Calculated properties

Calculations on CsYMgTe₃ [Cmcm, #63] (element: Cs) with PBEsol yield a lowest frequency by PBEsol among the optical phonons at the zone's centre and the waves that double the cell of 15 cm⁻¹.

With PBEsol, we obtain for CsAc₂CuTeS₃ [Cmcm, #63] (element: Cu) a lowest frequency by PBEsol among the optical phonons at the zone's centre and the waves that double the cell of -57 cm⁻¹.

With PBEsol, we obtain for BaCu4Se3 [Cmcm] (element: Cu) a lowest frequency by PBEsol among the optical phonons at the zone's centre and the waves that double the cell of -8 cm⁻¹.